First-principles data

compound, space group, functional, calculated lowest direct bandgap [eV]
Mg9Se8I2, "P-3m1, no. 164", r2SCAN+rVV10, 3.18